AgNO2 (C2)
functional: r²SCAN+rVV10
number of electrons in occupied 4d states per Ag atom: 9.8
Ag 4d-band center vs. VBM (occupied states): -2.46 eV
number of electrons in occupied 2p states per N atom: 2.5
N 2p-band center vs. VBM (occupied states): -7.50 eV
number of electrons in occupied 2p states per O atom: 4.4
O 2p-band center vs. VBM (occupied states): -4.98 eV

Y2Pd3AgSi4 (P-4m2)
functional: r2SCAN
number of electrons in occupied 3p states per Si atom: 3.0
DOS-weighted average of E − EF over occupied Si 3p states: -3.57 eV

Rb4VTe4 (P4_2/nmc)
functional: r²SCAN+rVV10
number of electrons in occupied 4p states per Rb atom: 6.0
Rb 4p-band center vs. VBM (occupied states): -11.43 eV
number of electrons in occupied 3d states per V atom: 3.7
V 3d-band center vs. VBM (occupied states): -1.89 eV
number of electrons in occupied 5s states per Te atom: 1.8
Te 5s-band center vs. VBM (occupied states): -10.13 eV

Rb3Dy3PaS8 (R-3m)
functional: r²SCAN+rVV10
number of electrons in occupied 4p states per Rb atom: 6.0
Rb 4p-band center vs. VBM (occupied states): -12.11 eV
number of electrons in occupied 5d states per Dy atom: 1.8
number of electrons in occupied 6d states per Pa atom: 2.4
number of electrons in occupied 5f states per Pa atom: 1.8
Pa 5f-band center vs. VBM (occupied states): -1.30 eV

LaRhZn2 (Cmcm)
functional: r2SCAN
number of electrons in occupied 5d states per La atom: 2.6
DOS-weighted average of E − EF over occupied La 5d states: -2.46 eV
number of electrons in occupied 4f states per La atom: 0.2
DOS-weighted average of E − EF over occupied La 4f states: -1.65 eV
number of electrons in occupied 4d states per Rh atom: 8.6
DOS-weighted average of E − EF over occupied Rh 4d states: -2.39 eV

Cu3MgFe4O12 (Im-3)
functional: r²SCAN+U
number of electrons in occupied 3d states per Cu atom: 9.1
DOS-weighted average of E − EF over occupied Cu 3d states: -4.35 eV
number of electrons in occupied 3d states per Fe atom: 5.6
DOS-weighted average of E − EF over occupied Fe 3d states: -6.01 eV
number of electrons in occupied 2p states per O atom: 5.1
DOS-weighted average of E − EF over occupied O 2p states: -3.38 eV

Cs2SiTeSeS (C2/m)
functional: r²SCAN+rVV10
number of electrons in occupied 5p states per Cs atom: 6.0
Cs 5p-band center vs. VBM (occupied states): -8.20 eV
number of electrons in occupied 3p states per Si atom: 2.3
number of electrons in occupied 5s states per Te atom: 1.8
Te 5s-band center vs. VBM (occupied states): -9.81 eV
number of electrons in occupied 5p states per Te atom: 4.8

Y2PdPtAl4 (Amm2)
functional: r2SCAN
number of electrons in occupied 3p states per Al atom: 2.3
DOS-weighted average of E − EF over occupied Al 3p states: -2.89 eV

CrMn6SnN2 (P4/mmm)
functional: r2SCAN
number of electrons in occupied 5p states per Sn atom: 3.4
DOS-weighted average of E − EF over occupied Sn 5p states: -3.70 eV
number of electrons in occupied 2p states per N atom: 4.4
DOS-weighted average of E − EF over occupied N 2p states: -6.03 eV

Nb3Ru2Au (P4/mmm)
functional: r2SCAN
number of electrons in occupied 4d states per Nb atom: 4.1
DOS-weighted average of E − EF over occupied Nb 4d states: -2.76 eV
number of electrons in occupied 4d states per Ru atom: 7.2
DOS-weighted average of E − EF over occupied Ru 4d states: -3.23 eV
number of electrons in occupied 5d states per Au atom: 9.5
DOS-weighted average of E − EF over occupied Au 5d states: -5.20 eV

WFeCo (Imma)
functional: r2SCAN
number of electrons in occupied 5d states per W atom: 5.1
DOS-weighted average of E − EF over occupied W 5d states: -2.70 eV
number of electrons in occupied 3d states per Fe atom: 6.7
DOS-weighted average of E − EF over occupied Fe 3d states: -2.98 eV
number of electrons in occupied 3d states per Co atom: 7.7
DOS-weighted average of E − EF over occupied Co 3d states: -2.86 eV

NaAg2Be2F7 (R32)
functional: r2SCAN
number of electrons in occupied 4d states per Ag atom: 9.9
Ag 4d-band center vs. VBM (occupied states): -0.80 eV
number of electrons in occupied 2p states per F atom: 5.7
F 2p-band center vs. VBM (occupied states): -2.88 eV

Tl6IBr5 (C2/m)
functional: r²SCAN+rVV10
number of electrons in occupied 6s states per Tl atom: 2.0
Tl 6s-band center vs. VBM (occupied states): -4.01 eV
number of electrons in occupied 6p states per Tl atom: 0.8
number of electrons in occupied 5p states per I atom: 5.2
I 5p-band center vs. VBM (occupied states): -1.63 eV
number of electrons in occupied 4p states per Br atom: 5.4

V2Co3Ga2 (R-3m)
functional: r2SCAN
number of electrons in occupied 4p states per Ga atom: 2.5
DOS-weighted average of E − EF over occupied Ga 4p states: -3.77 eV

EuIr2 (Fd-3m)
functional: r2SCAN
number of electrons in occupied 5d states per Eu atom: 1.9
DOS-weighted average of E − EF over occupied Eu 5d states: -2.96 eV
number of electrons in occupied 4f states per Eu atom: 6.7
DOS-weighted average of E − EF over occupied Eu 4f states: -0.38 eV
number of electrons in occupied 5d states per Ir atom: 7.9
DOS-weighted average of E − EF over occupied Ir 5d states: -2.79 eV

Y2RhB6 (Pbam)
functional: r2SCAN
number of electrons in occupied 4d states per Y atom: 2.0
DOS-weighted average of E − EF over occupied Y 4d states: -4.00 eV
number of electrons in occupied 4d states per Rh atom: 7.9
DOS-weighted average of E − EF over occupied Rh 4d states: -3.94 eV
number of electrons in occupied 2p states per B atom: 2.5
DOS-weighted average of E − EF over occupied B 2p states: -4.43 eV

Bi2ZnTiO6 (I4mm)
functional: r2SCAN
number of electrons in occupied 6s states per Bi atom: 1.8
Bi 6s-band center vs. VBM (occupied states): -8.76 eV
number of electrons in occupied 6p states per Bi atom: 1.3
Bi 6p-band center vs. VBM (occupied states): -3.89 eV
number of electrons in occupied 3d states per Zn atom: 9.9
Zn 3d-band center vs. VBM (occupied states): -4.51 eV

La3SnAs (Pnma)
functional: r²SCAN+rVV10
number of electrons in occupied 5p states per Sn atom: 3.0
DOS-weighted average of E − EF over occupied Sn 5p states: -1.42 eV
number of electrons in occupied 4s states per As atom: 1.4
DOS-weighted average of E − EF over occupied As 4s states: -10.53 eV
number of electrons in occupied 4p states per As atom: 3.6
DOS-weighted average of E − EF over occupied As 4p states: -2.75 eV

Lu2Os2Si2C (C2/m)
functional: r2SCAN
number of electrons in occupied 3p states per Si atom: 2.8
DOS-weighted average of E − EF over occupied Si 3p states: -4.19 eV
number of electrons in occupied 2p states per C atom: 3.2
DOS-weighted average of E − EF over occupied C 2p states: -5.19 eV

CaCu3Mn2Ru2O12 (C2/m)
functional: r²SCAN+U
number of electrons in occupied 2p states per O atom: 5.0
DOS-weighted average of E − EF over occupied O 2p states: -4.32 eV

MgZrAu2Zn2 (P-3m1)
functional: r2SCAN
number of electrons in occupied 4d states per Zr atom: 3.5
DOS-weighted average of E − EF over occupied Zr 4d states: -2.15 eV
number of electrons in occupied 5d states per Au atom: 9.7
DOS-weighted average of E − EF over occupied Au 5d states: -5.08 eV
number of electrons in occupied 3d states per Zn atom: 10
DOS-weighted average of E − EF over occupied Zn 3d states: -7.47 eV

MgMn5Cr(PO4)6 (P1)
functional: r²SCAN+U
number of electrons in occupied 2p states per O atom: 5.1
O 2p-band center vs. VBM (occupied states): -3.76 eV

Y3IrPdAl2Sn2 (Amm2)
functional: r2SCAN
number of electrons in occupied 4d states per Y atom: 2.1
DOS-weighted average of E − EF over occupied Y 4d states: -2.25 eV
number of electrons in occupied 5d states per Ir atom: 8.1
DOS-weighted average of E − EF over occupied Ir 5d states: -2.63 eV
number of electrons in occupied 4d states per Pd atom: 9.3
DOS-weighted average of E − EF over occupied Pd 4d states: -2.97 eV

Y3RhAu2Zn3 (P-62m)
functional: r2SCAN
number of electrons in occupied 3d states per Zn atom: 10
DOS-weighted average of E − EF over occupied Zn 3d states: -7.29 eV

MgNbB4 (P6/mmm)
functional: r2SCAN
number of electrons in occupied 4d states per Nb atom: 4.0
DOS-weighted average of E − EF over occupied Nb 4d states: -4.02 eV
number of electrons in occupied 2p states per B atom: 2.7
DOS-weighted average of E − EF over occupied B 2p states: -4.92 eV

EuNp(PO4)2 (P-1)
functional: r²SCAN+U
number of electrons in occupied 5d states per Eu atom: 1.0
DOS-weighted average of E − EF over occupied Eu 5d states: -5.36 eV
number of electrons in occupied 4f states per Eu atom: 6.5
DOS-weighted average of E − EF over occupied Eu 4f states: -0.82 eV
number of electrons in occupied 6d states per Np atom: 1.2
DOS-weighted average of E − EF over occupied Np 6d states: -5.68 eV

NiPd3Zn12 (P4/mmm)
functional: r2SCAN
number of electrons in occupied 3d states per Ni atom: 9.1
DOS-weighted average of E − EF over occupied Ni 3d states: -1.80 eV
number of electrons in occupied 4d states per Pd atom: 9.6
DOS-weighted average of E − EF over occupied Pd 4d states: -3.61 eV
number of electrons in occupied 3d states per Zn atom: 10
DOS-weighted average of E − EF over occupied Zn 3d states: -7.82 eV

SrPd2Ge (Pmmn)
functional: r2SCAN
number of electrons in occupied 4d states per Pd atom: 9.4
DOS-weighted average of E − EF over occupied Pd 4d states: -3.36 eV
number of electrons in occupied 4s states per Ge atom: 1.5
DOS-weighted average of E − EF over occupied Ge 4s states: -9.07 eV
number of electrons in occupied 4p states per Ge atom: 3.2
DOS-weighted average of E − EF over occupied Ge 4p states: -3.21 eV

Ba3Pd2Ga4 (P-6m2)
functional: r2SCAN
number of electrons in occupied 4p states per Ga atom: 2.5
DOS-weighted average of E − EF over occupied Ga 4p states: -2.00 eV

BaPoO3 (P21/m)
functional: r2SCAN
number of electrons in occupied 5p states per Ba atom: 5.9
Ba 5p-band center vs. VBM (occupied states): -11.45 eV
number of electrons in occupied 6p states per Po atom: 1.9
Po 6p-band center vs. VBM (occupied states): -4.57 eV
number of electrons in occupied 2p states per O atom: 5.1
O 2p-band center vs. VBM (occupied states): -2.59 eV

RhI3 (C2/m)
functional: r²SCAN+rVV10
number of electrons in occupied 4d states per Rh atom: 8.0
Rh 4d-band center vs. VBM (occupied states): -2.33 eV
number of electrons in occupied 5p states per I atom: 5.1
I 5p-band center vs. VBM (occupied states): -2.54 eV

Cs3RbCu2F9 (P-3m1)
functional: r2SCAN
number of electrons in occupied 5p states per Cs atom: 5.9
Cs 5p-band center vs. VBM (occupied states): -6.26 eV
number of electrons in occupied 4p states per Rb atom: 5.9
Rb 4p-band center vs. VBM (occupied states): -9.02 eV
number of electrons in occupied 3d states per Cu atom: 8.9
Cu 3d-band center vs. VBM (occupied states): -3.29 eV